Calculated properties

interstitial O at the (11-21)[1-100] symmetric tilt grain boundary in hcp Ti, 1 O per 0.25 nm² of GB, tension ⊥ GB, 0 K, fixed lateral cell, 36-site bicrystal, min. lateral size 5.1 Å, GB–GB distance 13 Å
functional: r²SCAN
remark: not checked against measurements; a lower structure of the boundary may exist; the cell's two boundaries interact; the boundary hardly binds this guest, so it's unlikely to reach this coverage; the boundary with O gave way in part first, so it may depend much on the loading steps; the boundary with O has a lower magnetic state at its highest stress; too small to tell from the scatter between runs
change in the ideal tensile strength from the clean boundary's: -4.1 %

Mg substituting for Cu at the Σ5 (310)[001] symmetric tilt grain boundary in fcc Cu, one Mg atom per 0.20 nm² of boundary, pulled along its normal at 0 K with the lateral lattice held, 40-site bicrystal 3.6 Å across at its narrowest with boundaries 12 Å apart
functional: RPBE
remark: not checked against measurements; too small to tell from the scatter between runs
change in the ideal tensile strength from the clean boundary's: -2.8 %